First-principles data

## Cu8Se3O (space group F-43m)
HSE06 results
mean atomic volume: 21.2 Å³ per atom

## BaSr2O3 (space group Immm)
PBEsol results
mean atomic volume: 19.0 Å³ per atom